DFT results

Compound, Space group, Theory, Result
Cd4Te2SeS, I-42m, r2SCAN+rVV10 and r2SCAN, dominant Raman mode frequency 136 cm-1; integrated intensity of the strongest Raman line as a percentage of the total 73; Raman efficiency dS/dΩ of the most intense line 820 ×10⁻⁹ per cm per sr; Raman scattering efficiency dS/dΩ summed over all modes 1100 ×10⁻⁹ per cm per sr; orientationally averaged clamped-ion permittivity 6.89
Cl6InK2Na, P21/c, r2SCAN+rVV10, F_vib including zero-point energy at 50 K 25 meV atom⁻¹; F_vib including zero-point energy at 100 K 20 meV atom⁻¹; F_vib including zero-point energy at 200 K -4 meV atom⁻¹; F_vib including zero-point energy at 298 K -38 meV atom⁻¹; F_vib including zero-point energy at 600 K -189 meV atom⁻¹; F_vib including zero-point energy at 1000 K -448 meV atom⁻¹